r2SCAN with HSE06 band edges run on polar orthorhombic O2Zr, erbium replacing zirconium (ErZr) finished: zero-phonon line (ZPL) for electron capture at q = 0 = 4.76 eV, lattice relaxation energy for electron capture by the 0 charge state = 1.04 eV, ⟨ħω⟩ (e⁻ capture, initial q = 0) = 53 meV, lower-bound Huang-Rhys factor for capture of an electron by the defect with charge 0 = 19.6, classical electron capture barrier for charge state 0 = 3.33 eV, emission peak energy for radiative electron capture in charge state 0 = 3.72 eV
r2SCAN run on orthorhombic AlNOZn(010) in Pca21, No. 29, top layer ZnO, then AlN, from the bulk band edges finished: ionization energy = 5.90 eV
r2SCAN with HSE06 band edges run on cubic K3N11P6 in P4132, No. 213, copper interstitial defect (Cu(i)), μi fixed by the host's decomposition phases finished: formation energy (EF = Eg/2) = 2.21 eV
r2SCAN run on tetragonal Cu4Pd in P42/m, No. 84, neutral copper vacancy (VCu), 2f position, fractional coordinates 0.5, 0.5, 0.25, Cu-rich chemical potential finished: formation energy E_f = 1.06 eV